First-principles data

Q: What does r2SCAN with HSE06's shift give for glassy SiO₂-La₂O₃-ZnO (molar ratio 78.9:14.3:6.9) (remark: a learned potential made the glass)?
A: The refractive index at 633 nm is 1.653.

Q: What does r2SCAN with HSE06's shift give for amorphous Si83C17 at 2.324 g/cm³ (remark: a learned potential made the glass; this method failed a lab check: refractive index)?
A: The refractive index at 633 nm is 3.949.

Task: estimate the r2SCAN with HSE06's shift result for glassy ZnO-doped In₂O₃ (23 mol% ZnO) (remark: a learned potential made the glass).
Answer: refractive index at 633 nm 2.172

Q: What does r2SCAN with HSE06's shift give for glassy In₂O₃-MgO (molar ratio 63.9:36.1) (remark: a learned potential made the glass)?
A: The refractive index at 633 nm is 2.086.